DFT results

[r2SCAN] Pb3CdTe4 in C2/m: lattice parameter a = 15.04 Å, unit-cell edge length b = 4.541 Å, unit-cell parameter c = 7.876 Å, D_calc = 7.798 g cm⁻³, mean distance to the closest neighbouring atom = 3.144 Å, β angle of the conventional unit cell = 99.86 degrees
[r2SCAN] SnScO2 in C2/m, #12: lattice parameter a = 5.552 Å, unit-cell edge length b = 3.203 Å, unit-cell parameter c = 6.935 Å, D_calc = 5.467 g cm⁻³, mean distance to the closest neighbouring atom = 2.168 Å, avg. distance from Sc to its 6 NNs = 2.126 Å
[r2SCAN] Zn2SSe in P3m1, #156: lattice parameter a = 3.900 Å, unit-cell parameter c = 6.412 Å, D_calc = 4.753 g cm⁻³, mean distance to the closest neighbouring atom = 2.364 Å, shortest S nearest-neighbour distance = 2.333 Å, largest S–ligand distance in the first coordination shell = 2.367 Å
[HSE06] Al5InAsSb5 in P3m1, #156, +1.5% biaxial strain in the (11-20) plane: lattice parameter a = 4.396 Å, unit-cell parameter c = 21.63 Å, D_calc = 4.334 g cm⁻³, mean distance to the closest neighbouring atom = 2.645 Å, shortest As nearest-neighbour distance = 2.482 Å, largest As–ligand distance in the first coordination shell = 2.689 Å